Computed values

With r2SCAN, we obtain for the V$_\text{Ag}^{×}$ defect in tetragonal Ag$_{2}$BeGeS$_{4}$ (#82) (Ag-rich conditions) an E$_{form}$ of 1.06 eV.

Calculations on a neutral Te vacancy in Sc2GeTe4 (C2/m) (Te-rich) with r2SCAN+rVV10 yield an E$_{form}$ of 2.92 eV.

With r2SCAN+rVV10, we obtain for the V$_\text{In}^{×}$ defect in orthorhombic NaInSn$_{2}$ (#19) (In-rich conditions) an E$_{form}$ of 2.35 eV.

Calculations on the V$_\text{Sr}^{×}$ defect in trigonal Sr$_{2}$PdSn$_{6}$ (#164) (Sr-rich conditions) with r2SCAN yield an E$_{form}$ of 2.25 eV.

With r2SCAN, we obtain for a neutral Cu vacancy in kesterite Cu2ZnSnSe4 (I-4) (Cu-rich) an E$_{form}$ of 0.25 eV.

Calculations on the Vac$_\text{V}^{×}$ defect in triclinic Gd$_{2}$V$_{2}$O$_{7}$ (#2) (V-rich conditions) with r2SCAN+U yield an E$_{form}$ of 3.99 eV.

With r2SCAN+rVV10, we obtain for the V$_\text{Sb}^{×}$ defect in orthorhombic YSbSe$_{3}$ (#62) (Sb-rich conditions) an E$_{form}$ of 2.55 eV.

With r2SCAN+rVV10, we obtain for a neutral Mg vacancy in Na2Ba2Mg15 (R-3m) (Mg-rich) an E$_{form}$ of 0.88 eV.

Calculations on the V$_\text{Bi}^{×}$ defect in orthorhombic La$_{3}$BiO$_{7}$ (#63) (Bi-rich conditions) with r2SCAN yield an E$_{form}$ of 7.91 eV.

With r2SCAN+U, we obtain for the V$_\text{O}^{×}$ defect in triclinic Li$_{4}$MnW$_{3}$O$_{12}$ (#1) (O-rich conditions) an E$_{form}$ of 4.66 eV.

Calculations on the V$_\text{Te}^{×}$ defect in monoclinic Ag$_{2}$Ga$_{2}$Te$_{3}$S (#5) (Te-rich conditions) with r2SCAN+rVV10 yield an E$_{form}$ of 2.21 eV.

With r2SCAN, we obtain for the V$_\text{Zn}^{×}$ defect in orthorhombic Sr$_{2}$PtZn$_{3}$ (#69) (Zn-rich conditions) an E$_{form}$ of 0.71 eV.

With r2SCAN+U, we obtain for the V$_\text{O}^{×}$ defect in double perovskite Ca$_{2}$FeWO$_{6}$ (O-rich conditions) an E$_{form}$ of 5.81 eV.

Calculations on the V$_\text{Te}^{×}$ defect in triclinic MoTe$_{6}$O$_{6}$F$_{30}$ (#2) (Te-rich conditions) with r2SCAN+rVV10 yield an E$_{form}$ of 11.96 eV.

Calculations on the V$_\text{Al}^{×}$ defect in Cr$_{2}$AlC MAX phase (#194) (Al-rich conditions) with PBEsol yield an E$_{form}$ of 2.18 eV.

Calculations on a neutral N vacancy in Ba3ZnON2 (P4/mmm) (N-rich) with r2SCAN yield an E$_{form}$ of 1.12 eV.

With r2SCAN+rVV10, we obtain for the V$_\text{Cu}^{×}$ defect in orthorhombic BaDyCuTe$_{3}$ (#63) (Cu-rich conditions) an E$_{form}$ of 0.39 eV.

Calculations on the V$_\text{O}^{×}$ defect in monoclinic Cd$_{2}$UO$_{5}$ (#15) (O-rich conditions) with r2SCAN yield an E$_{form}$ of 3.49 eV.

Calculations on the Vac$_\text{O}^{×}$ defect in monoclinic HgV$_{4}$O$_{10}$ (#12) (O-rich conditions) with r2SCAN yield an E$_{form}$ of 2.48 eV.

With r2SCAN, we obtain for the V$_\text{Mn}^{×}$ defect in orthorhombic Mn$_{3}$Pd$_{5}$ (#65) (Mn-rich conditions) an E$_{form}$ of 2.40 eV.

Calculations on the V$_\text{O}^{×}$ defect in orthorhombic Li$_{2}$CoSiO$_{4}$ (#31) (O-rich conditions) with r2SCAN+U yield an E$_{form}$ of 5.89 eV.

Calculations on a neutral O vacancy in Ho3GaO6 (Cmc21) (O-rich) with r2SCAN yield an E$_{form}$ of 5.15 eV.

With r2SCAN, we obtain for the V$_\text{O}^{×}$ defect in tetragonal AlNbO$_{4}$ (#109) (O-rich conditions) an E$_{form}$ of 6.09 eV.

Calculations on the V$_\text{Zn}^{×}$ defect in tetragonal MgZn$_{4}$S$_{5}$ (#82) (Zn-rich conditions) with r2SCAN+rVV10 yield an E$_{form}$ of 4.73 eV.

With r2SCAN+rVV10, we obtain for a neutral Pb vacancy in SrPbSe2 (P4/mmm) (Pb-rich) an E$_{form}$ of 2.54 eV.

With HSE06, we obtain for the V$_\text{O}^{×}$ defect in trigonal Ag$_{2}$GaAlO$_{4}$ (#164) (O-rich conditions) an E$_{form}$ of 3.90 eV.

Calculations on the V$_\text{Mg}^{×}$ defect in rhombohedral Ba$_{2}$Mg$_{15}$Al$_{2}$ (#166) (Mg-rich conditions) with r2SCAN+rVV10 yield an E$_{form}$ of 0.95 eV.

With r2SCAN, we obtain for a neutral O vacancy in CuZnPdO4 (Imma) (O-rich) an E$_{form}$ of 1.77 eV.

With r2SCAN, we obtain for the V$_\text{Ga}^{×}$ defect in monoclinic Mg$_{4}$Ag$_{2}$Ga$_{5}$ (#10) (Ga-rich conditions) an E$_{form}$ of 0.42 eV.

With r2SCAN+U, we obtain for the V$_\text{O}^{×}$ defect in monoclinic AgMn$_{6}$As$_{7}$O$_{24}$ (#11) (O-rich conditions) an E$_{form}$ of 2.01 eV.

Calculations on a neutral O vacancy in PKU-5 (Al4B6O15) (O-rich) with HSE06 yield an E$_{form}$ of 6.51 eV.

Calculations on the V$_\text{Co}^{×}$ defect in monoclinic Co$_{6}$Al$_{19}$ (#12) (Co-rich conditions) with r2SCAN yield an E$_{form}$ of 1.92 eV.